## Sr2Au9Zn3 (C222)
r2SCAN results
calculated band gap: 0.00 eV